Simulation summary

According to ωB97M-V/C-PCM//B3LYP-D4, HF2⁻-mediated Si–O bond scission in the SiO2 model cluster Si(OH)F2-OSiH3 in water (associative attack at 1 molar etchant, with 4 more water molecules included explicitly) (remark: this method missed its lab check) has a Gibbs free energy of the fourth transition state (Si-O bond cleavage) relative to the separated reactants at 25 °C of 1.4 kJ/mol and a Gibbs free energy change from the separated reactants to the product complex at 25 °C of -19.0 kJ/mol. According to LC-ωPBE-D3(BJ)/SMD//B3LYP-D4, the attack of H3PO4(aq) that breaks the Si–N bond of Si(NHSiH3)(NH2)2-NH2 (a cluster representing silicon nitride) (associative attack at 1 molar etchant, with 3 more water molecules included explicitly) (remark: this method missed its lab check) has a Gibbs free energy of TS4 (Si–O bond formation) relative to the separated reactants at 25 °C of -35.2 kJ/mol, a free energy of the adduct INT4 relative to the isolated reactants at 25 °C of -115.2 kJ/mol, a Gibbs energy at 25 °C of the fifth transition state, in which the silicon–nitrogen bond breaks, measured from the separate reactants of -72.4 kJ/mol and a Gibbs free energy change from the separated reactants to the product complex at 25 °C of -124.5 kJ/mol. At the ωB97M-V/C-PCM//B3LYP-D4 level, the aqueous cleavage of the Si-N bond of SiH2(NH2)-NHSiH3 (a cluster model of hydrogen-rich nitride or polysilazane) by water (3 further explicit waters, in pure water, associative path) (remark: this method missed its lab check; no saddle was found, so a constrained structure stands in for it) shows a Gibbs free energy of the fourth transition state (Si-N bond cleavage) relative to the separated reactants at 25 °C of 13.5 kJ/mol. According to ωB97M-V/SMD//B3LYP-D4, H3PO4-induced splitting of Y(OH)F(H2O)-OY(OH)2(H2O) (Y2O3 model cluster) at its Y–O bond under aqueous conditions (3 extra explicit H2O, [etchant] = 1 M, incoming ligand coordinates to the metal first) (remark: this method missed its lab check; the vibrations don't confirm a saddle; includes the metal's uptake of water; the metal may hold too few waters; forms with a further bridge, which can be much lower, were left out) has a Gibbs free energy of the fourth transition state (Y-O bond cleavage) relative to the separated reactants at 25 °C of -139.7 kJ/mol. According to PBE0-D3(BJ)/SMD//B3LYP-D4, the aqueous cleavage of the Si-N bond of Si(NH2)3-NHSiH3 (a cluster model of silicon nitride) by HF2⁻ (3 further explicit waters, etchant at 1 mol/L, associative path) (remark: this method missed its lab check) has a Gibbs free energy of the fourth transition state (Si-N bond cleavage) relative to the separated reactants at 25 °C of 17.2 kJ/mol and a Gibbs free energy change from the separated reactants to the product complex at 25 °C of -21.6 kJ/mol. At the PBE0-D3(BJ)/SMD//B3LYP-D4 level, the aqueous cleavage of the Zr-O bond of Zr(OH)3-OZr(OH)3 (a cluster model of ZrO2) by H3PO4 (3 further explicit waters, etchant at 1 mol/L, a path on which the metal first binds the new group) (remark: this method missed its lab check; no saddle was found, so a constrained structure stands in for it; includes the metal's uptake of water; the metal may hold too few waters; forms with a further bridge, which can be much lower, were left out) shows a Gibbs free energy of the fourth transition state (Zr-O bond cleavage) relative to the separated reactants at 25 °C of -63.7 kJ/mol. At the PBE0-D3(BJ)/SMD//B3LYP-D4 level, the aqueous cleavage of the Sn-O bond of Sn(OH)3-OGa(OH)2(H2O) (a cluster model of an oxide of In, Ga, Zn or Sn, such as IGZO or ITO) by H3PO4 (3 extra explicit H2O, [etchant] = 1 M, incoming ligand coordinates to the metal first) (remark: this method missed its lab check; in ωB97M-V/SMD it lies below a neighboring minimum, so is no barrier from that side; includes the metal's uptake of water; the metal may hold too few waters; forms with a further bridge, which can be much lower, were left out) shows a Gibbs free energy of the fourth transition state (Sn-O bond cleavage) relative to the separated reactants at 25 °C of -44.1 kJ/mol. According to r2SCAN-D4/SMD//B3LYP-D4, Si-Sn bond oxidation in an aqueous medium with HO2⁻ as the oxidant (SiGeSn represented by a SiF3-SnH3 cluster) (microsolvated by 3 additional H2O, c(etchant) = 1 mol/L, oxidation in multiple steps) (remark: this method missed its lab check; in ωB97M-V/SMD it lies below a neighboring minimum, so is no barrier from that side) has a free energy of the H-transfer transition state TS4 relative to the isolated reactants at 25 °C of -62.5 kJ/mol. At the ωB97M-V/C-PCM//B3LYP-D4 level, H2SO4-mediated Si–O bond hydrolysis in Si(OH)2F–OSiH3 (SiO2 cluster model) in water (extra explicit H2O: 3, etchant: 1 mol/L, preassociated, mechanism: associative) (remark: this method missed its lab check) shows a Gibbs free energy of the fourth transition state (Si-O bond cleavage) relative to the separated reactants at 25 °C of 62.9 kJ/mol and a Gibbs free energy change from the separated reactants to the product complex at 25 °C of 31.2 kJ/mol. According to ωB97M-V/C-PCM//B3LYP-D4, the cleavage of the Si-N bond in Si(OH)3-NH2 (a Si3N4 model cluster) by aqueous F⁻ (1 further explicit water, etchant at 1 mol/L, associative path) (remark: this method missed its lab check; with so few waters the separated reactants lie too high, so the etchant seems too reactive) has a Gibbs free energy of the fourth transition state (Si-N bond cleavage) relative to the separated reactants at 25 °C of 10.3 kJ/mol and a Gibbs free energy change from the separated reactants to the product complex at 25 °C of -38.1 kJ/mol. At the r2SCAN-D4/SMD//B3LYP-D4 level, the aqueous reaction Si(NH2)(OH)2-N(SiH3)2 + HF2⁻ (Si–N scission, SiN_x cluster model) (associative attack at 1 molar etchant, with 3 more water molecules included explicitly) (remark: this method missed its lab check) shows a Gibbs free energy of the fourth transition state (Si-N bond cleavage) relative to the separated reactants at 25 °C of 25.4 kJ/mol and a Gibbs free energy change from the separated reactants to the product complex at 25 °C of -58.9 kJ/mol. According to DLPNO-CCSD(T)/CBS//B3LYP-D4 plus ωB97M-V/SMD solvation, HF-mediated Si–O bond hydrolysis in SiF3–OSiH3 (SiO2 cluster model) in water (associative attack at 1 molar etchant, with 3 more water molecules included explicitly) (remark: this method missed its lab check) has a Gibbs free energy of the fourth transition state (Si-O bond cleavage) relative to the separated reactants at 25 °C of 56.1 kJ/mol and a Gibbs free energy change from the separated reactants to the product complex at 25 °C of 37.1 kJ/mol.